Simulation summary

Crystal  Space group  Functional  Result
Y2Ni4PdGa3  P-4m2  DFT-r2SCAN  minimum Ni–Ga interatomic distance 2.37 Å; minimum Ni–Pd interatomic distance 2.51 Å; minimum Y–Ni interatomic distance 2.90 Å
MgZrSn  P4/nmm  DFT-r2SCAN  orbital-resolved DOS at E_F for Zr 4d (eV⁻¹ per Zr atom) 0.85; orbital-resolved DOS at E_F for Sn 5s (eV⁻¹ per Sn atom) 0.034; orbital-resolved DOS at E_F for Sn 5p (eV⁻¹ per Sn atom) 0.14
BaLa2Co3O9  P-3  DFT-HSE06  calculated band gap in one spin channel 3.00 eV
CdGeAsP  I212121  DFT-r2SCAN  elastic modulus c11 99.3 GPa; elastic modulus c12 49.8 GPa; elastic modulus c13 52.9 GPa; elastic modulus c22 104 GPa; elastic modulus c23 53.3 GPa; elastic modulus c33 90.5 GPa
C14H12Br2HgN2O4  C2/c  r2SCAN+rVV10 shifted to the HSE06 gap  refractive index n (λ → ∞) 1.80; ion-clamped dielectric constant 3.23; real part of the complex refractive index at 589 nm 1.84; long-wavelength Δn 0.255; birefringence at a wavelength of 589 nm 0.286; Abbe's number 24
AgSbSBr2  Cmcm  r2SCAN+rVV10  enthalpy of formation -0.46 eV atom⁻¹
Mg12InGa3  P4/mmm  DFT-r2SCAN  orbital-resolved DOS at E_F for In 5s (eV⁻¹ per In atom) 0.063; orbital-resolved DOS at E_F for In 5p (eV⁻¹ per In atom) 0.63; orbital-resolved DOS at E_F for Ga 4s (eV⁻¹ per Ga atom) 0.054; orbital-resolved DOS at E_F for Ga 4p (eV⁻¹ per Ga atom) 0.67
CrO(OH)  R3m  r2SCAN+U+rVV10  number of electrons in occupied 3d states per Cr atom 4.1; band center ε_3d − E_VBM of occupied Cr states -2.33 eV; number of electrons in occupied 2p states per O atom 5.0; band center ε_2p − E_VBM of occupied O states -4.06 eV; number of electrons in occupied 1s states per H atom 0.3; band center ε_1s − E_VBM of occupied H states -7.52 eV
CaCoC2  Amm2  DFT-r2SCAN  worst-axis ρ_0λ 950 ×10⁻¹⁶ Ω m²
MgCr3(SO4)6  P1  r2SCAN+U shifted to the HSE06 gap  calculated onset energy in excess of the band gap E_g 0.02 eV; direct absorption edge (α = 10 μm⁻¹) 1.14 eV; direct absorption coefficient at 589 nm 6.6 per μm; photovoltaic efficiency limit of a 0.5 μm film from direct optical transitions 30.7 %
C12H9Ag3As2N2O12  P-1  DFT-HSE06  calculated min. direct gap 2.20 eV; calculated band gap with SOC 2.16 eV
La2Pt4InSb3  P-4m2  DFT-r2SCAN  density of states at the Fermi energy 0.36 per eV per atom
BaEr2Te4  Pnma  r2SCAN+rVV10  elastic modulus c11 77.0 GPa; elastic modulus c12 25.9 GPa; elastic modulus c13 29.3 GPa; elastic modulus c22 78.3 GPa; elastic modulus c23 33.7 GPa; elastic modulus c33 80.3 GPa
MgMn2AlGe2  P4mm  DFT-r2SCAN  volume-normalized absorption cross section of a small nanosphere in water (400–700 nm) 12 μm²/μm³; volume-normalized absorption cross section of a small nanosphere in water (700–1350 nm) 4.9 μm²/μm³
AgNpO2(SeO3)  P-1  DFT-HSE06  calculated band gap E_g 3.83 eV
Ca5MgZn4  P4/mmm  DFT-r2SCAN  calculated band gap E_g 0.00 eV